{"formula": "Ni", "sg": "Fm-3m", "case": "large monolayer island on the (111) surface, unreconstructed, Wulff shape at 0 K from the A step (close-packed, with a square microfacet), the B step (close-packed, with a triangular microfacet) and the open step along [11-2]", "xc": "LDA on rescaled PBEsol geometries", "remark": "the same calculation in r2SCAN+rVV10 missed its lab check", "island shape anisotropy (largest width over smallest width)": 1.15, "A-step share of the island perimeter [%]": 45, "B-step fraction of the island perimeter [%]": 53, "proportion of the island's total edge length formed by [112̄]-oriented open steps [%]": 2}
{"formula": "wurtzite AlN", "sg": "P6₃mc", "case": "K_Al, total spin moment of 1 μB in the +1 charge state and 0 μB in the 0 charge state", "xc": "HSE06", "remark": "the spin is unsure; may be a broken-symmetry spin state", "ΔQ (+1/0) [amu^½ Å]": 1.90, "maximum displacement of any atom between the q = +1 and q = 0 geometries [Å]": 0.20}
{"formula": "α-cristobalite SiO2(101) with 4.9 single silanols per nm²", "case": "Cl atom (in Cl2H2O2V; bonded to V; accepting an H bond from O) of the adsorbed product of the step O-VOCl2* + H2O → O-VCl2(OH)2* (earlier: VOCl3 binds at O-H and loses Cl as HCl), coverage 0.61 per nm²", "xc": "r²SCAN on r²SCAN+rVV10 geometries", "remark": "the product may have lower forms", "Q_Bader of Cl (ground state) [e]": -0.59, "atoms-in-molecules (AIM) charge on Cl with the core vacancy present and its charge counted [e]": 0.07, "core-hole-induced increase in the adsorbate's Bader electron count (overestimates CT)": 0.23}
{"formula": "H₃PO₄-aided Si-O hydrolysis step in aqueous etching of Ga silicate (cluster model Si(OH)₃-OGa(OH)₂(H₂O))", "case": "explicit solvation by 3 further H2O, 1 mol dm⁻³ etchant, associative mechanism as an alternative to the lowest route found", "xc": "r²SCAN-D4/SMD//B3LYP-D4", "remark": "this method missed its lab check; the metal has fewer neighbors than in many solids, so may react far more easily than its film; the metal may hold too few waters; forms with a further bridge, which can be much lower, were left out", "maximum Gibbs energy rise from the reactants or any minimum to a later transition state at 25 °C [kJ/mol]": 67.7}